| Formula | Space group | Theory | Calculated smallest direct gap [eV] |
|---|---|---|---|
| InAlS3 (indium aluminum sulfide) | Cm | HSEsol | 2.725 |